[DFT (r2SCAN)] orthorhombic Y6ZnS4 (space group No. 63): shear modulus μ = 45 GPa, Young's modulus E = 114 GPa
[DFT (r2SCAN)] hexagonal Zr2MnAl3 (space group No. 194): net magnetic moment μ = 0.00 μB per atom
[DFT (PBEsol)] BaScGa (space group P-62m): average volume per atom = 28.4 Å3/atom
[hybrid DFT (HSE06)] monoclinic InAlTiGeO6 (space group No. 5): calculated Eg^dir = 4.02 eV, calculated fundamental gap including spin–orbit effects = 3.91 eV
[r2SCAN, with the LDA for the positron] cubic Cu3Ru4O12 (space group No. 204), vacancy: Cu: perfect-crystal positron annihilation lifetime = 189 ps
[r2SCAN+rVV10] orthorhombic LiSr2CuAs2 (space group No. 59): shear modulus μ = 42 GPa, Young's modulus E = 99 GPa
[DFT (r2SCAN)] monoclinic Zr19C16As4 (space group No. 12): average volume per atom = 14.3 Å3/atom
[DFT (r2SCAN)] hexagonal Hf2ZrSn2N2 (space group No. 194): formation enthalpy = -1.09 eV per atom
[DFT (r2SCAN)] trigonal Al5CO4N (space group No. 143): average volume per atom = 11.7 Å3/atom
[r2SCAN+rVV10] orthorhombic Ba2PdSi3 (space group No. 25): density = 5.06 g/cm³, energy above the convex hull of competing phases = 18 meV per atom, cohesive energy = 4.53 eV per atom, electronic density of states at the Fermi level N(EF) = 0.44 per eV per atom
[r2SCAN+rVV10] MgCdSe2 (space group I-42d): density = 4.50 g/cm³, energy above the convex hull of competing phases = 13 meV per atom, cohesive energy = 3.22 eV per atom
[HSE06, as a correction to r2SCAN+rVV10] CsRbAgNbS4 (space group C2/c), (010) surface, against: InP (remark: about 0.4 eV more on a face of like energy): ionisation energy calculated with HSE06 = 5.04 eV, HSE06 electron affinity = 1.88 eV